We ran r²SCAN+rVV10 on EtNH2 adsorbed on bare Ge(100), with buckled dimers (p(2×2)) (molecularly adsorbed at 0.78 per nm²) and found that its shortest bond from adsorbate N to surface Ge is 2.08 Å and its largest change in C-N bond length on adsorption is 0.020 Å.